Calculated properties

Task: estimate the B2GP-PLYP-D3(BJ)//ωB97X-D3(BJ) result for the gas-phase dissociative ionization e⁻ + Ru(MeCp) → Ru + MeCp⁺ + 2 e⁻ (remark: not checked against measurements; an atom's spin-orbit lowering may be too small; a ground state's spin is unsure).
Answer: 0 K thermochemical limit for the reaction 11.29 eV

Task: estimate the CCSD(T)//ωB97X-D3(BJ) result for the gas-phase dissociative electron attachment e⁻ + Ge(OH)2 → Ge(OH) + OH⁻ (remark: not checked against measurements).
Answer: 0 K thermochemical limit for the reaction 2.79 eV

Q: What does PBE0-D3(BJ)//ωB97X-D3(BJ) give for the gas-phase dissociative ionization e⁻ + Zr(OtBu)3 → Zr(OtBu)2 + OtBu⁺ (rearranged) + 2 e⁻ (remark: not checked against measurements)?
A: The 0 K thermochemical limit for the reaction is 11.08 eV.

Task: estimate the B2GP-PLYP-D3(BJ)//ωB97X-D3(BJ) result for the gas-phase dissociative ionization e⁻ + BH(OiPr) → BH⁺ + OiPr + 2 e⁻ (remark: not checked against measurements).
Answer: 0 K thermochemical limit for the reaction 14.81 eV

Task: estimate the B2GP-PLYP-D3(BJ)//ωB97X-D3(BJ) result for the gas-phase dissociative ionization e⁻ + Rh(OAc)3 → Rh(OAc)2 + OAc⁺ (rearranged) + 2 e⁻ (remark: not checked against measurements).
Answer: 0 K thermochemical limit for the reaction 10.65 eV

Task: estimate the CCSD(T)//ωB97X-D3(BJ) result for O⁻ formation from gaseous W(O)H2 by electron-induced ion-pair dissociation, leaving a rearranged WH2⁺ fragment (remark: not checked against measurements; some of this molecule's thresholds have a large triples correction).
Answer: 0 K thermochemical limit for the reaction 14.47 eV

Task: estimate the ωB97M-V//ωB97X-D3(BJ) result for the gas-phase dissociative electron attachment e⁻ + ZrMe → Zr + CH3⁻ (remark: not checked against measurements; a ground state's spin is unsure; an atom's spin-orbit lowering may be too small).
Answer: 0 K thermochemical limit for the reaction 2.55 eV

Q: What does B2GP-PLYP-D3(BJ)//ωB97X-D3(BJ) give for the gas-phase dissociative ionization e⁻ + CF2=CFCH=CH2 → CH2CHCFCF + F⁺ + 2 e⁻ (parent molecule: 1,1,2-trifluoro-1,3-butadiene) (remark: this method's mean absolute error is over its lab check's limit)?
A: The 0 K thermochemical limit for the reaction is 22.85 eV.

Task: estimate the CCSD(T)//ωB97X-D3(BJ) result for the gas-phase ion-pair formation e⁻ + MgEtCl → MgCl⁻ + C2H5⁺ + e⁻ (remark: not checked against measurements).
Answer: 0 K thermochemical limit for the reaction 8.95 eV

Q: What does PBE0-D3(BJ)//ωB97X-D3(BJ) give for the gas-phase dissociative ionization e⁻ + SnMe3(acac) → SnMe2(acac)⁺ + CH3 + 2 e⁻ (acac: acetylacetonato) (remark: not checked against measurements)?
A: The 0 K thermochemical limit for the reaction is 7.61 eV.

Q: What does CCSD(T)//ωB97X-D3(BJ) give for the gas-phase ion-pair formation e⁻ + Se(NHMe)2 → Se(NHMe)⁻ + NHMe⁺ (rearranged) + e⁻ (remark: not checked against measurements)?
A: The 0 K thermochemical limit for the reaction is 6.69 eV.

Q: What does ωB97M-V//ωB97X-D3(BJ) give for the gas-phase dissociative ionization e⁻ + TiCpF3 → TiF3⁺ + Cp + 2 e⁻ (remark: not checked against measurements)?
A: The 0 K thermochemical limit for the reaction is 12.45 eV.

Q: What does ωB97M-V//ωB97X-D3(BJ) give for the gas-phase dissociative electron attachment e⁻ + MoCp(CO)(NO) → Mo(CO)(NO) + Cp⁻ (remark: not checked against measurements; the double hybrid and the other functionals disagree; a ground state's spin is unsure)?
A: The 0 K thermochemical limit for the reaction is 2.79 eV.

Q: What does B2GP-PLYP-D3(BJ)//ωB97X-D3(BJ) give for the gas-phase ion-pair formation e⁻ + GeH3Ph → GeH2Ph⁺ + H⁻ + e⁻ (remark: not checked against measurements)?
A: The 0 K thermochemical limit for the reaction is 9.64 eV.

Q: What does ωB97M-V//ωB97X-D3(BJ) give for the CHF2OCF2⁻ + F dissociation channel of electron attachment to an isolated CF3OCHF2 molecule (parent molecule: difluoromethyl trifluoromethyl ether) (remark: not checked against measurements)?
A: The 0 K thermochemical limit for the reaction is 3.31 eV.

Q: What does PBE0-D3(BJ)//ωB97X-D3(BJ) give for the gas-phase dissociative ionization e⁻ + Cu(NHMe) → Cu⁺ + NHMe + 2 e⁻ (remark: not checked against measurements)?
A: The 0 K thermochemical limit for the reaction is 9.97 eV.

Q: What does r2SCAN-D4//ωB97X-D3(BJ) give for the gas-phase dissociative electron attachment e⁻ + Ni(dmamp) → Ni⁻ + dmamp (dmamp: 1-dimethylamino-2-methyl-2-propoxo) (remark: not checked against measurements; the double hybrid and the other functionals disagree)?
A: The 0 K thermochemical limit for the reaction is 2.56 eV.

Task: estimate the PBE0-D3(BJ)//ωB97X-D3(BJ) result for the gas-phase dissociative ionization e⁻ + AlMe2(NMe3) → AlMe2⁺ + NMe3 + 2 e⁻ (remark: not checked against measurements).
Answer: 0 K thermochemical limit for the reaction 7.19 eV

Q: What does PBE0-D3(BJ)//ωB97X-D3(BJ) give for the gas-phase ion-pair formation e⁻ + BCl3(OMe2) → BCl2(OMe2)⁺ + Cl⁻ + e⁻ (remark: not checked against measurements)?
A: The 0 K thermochemical limit for the reaction is 6.61 eV.

Task: estimate the ωB97M-V//ωB97X-D3(BJ) result for the gas-phase dissociative ionization e⁻ + ZnMe(GeH3) → Zn(GeH3) + CH3⁺ + 2 e⁻ (remark: not checked against measurements).
Answer: 0 K thermochemical limit for the reaction 12.74 eV

Task: estimate the PBE0-D3(BJ)//ωB97X-D3(BJ) result for the gas-phase ion-pair formation e⁻ + InMe(NHtBu) → In(NHtBu)⁺ + CH3⁻ + e⁻ (remark: not checked against measurements).
Answer: 0 K thermochemical limit for the reaction 7.90 eV

Q: What does PBE0-D3(BJ)//ωB97X-D3(BJ) give for gas-phase negative ion formation via e⁻ + Ge(O)H → GeO⁻ + H (remark: not checked against measurements)?
A: The 0 K thermochemical limit for the reaction is 0.39 eV.

Q: What does r2SCAN-D4//ωB97X-D3(BJ) give for the gas-phase electron–MoOF<sub>2</sub> collision process yielding the MoOF⁺ fragment ion, a neutral F atom and 2 free electrons (remark: not checked against measurements)?
A: The 0 K thermochemical limit for the reaction is 14.22 eV.

Q: What does B2GP-PLYP-D3(BJ)//ωB97X-D3(BJ) give for the gas-phase dissociative electron attachment e⁻ + Zr(SH)3 → Zr(SH)2⁻ + SH (remark: not checked against measurements)?
A: The 0 K thermochemical limit for the reaction is 2.62 eV.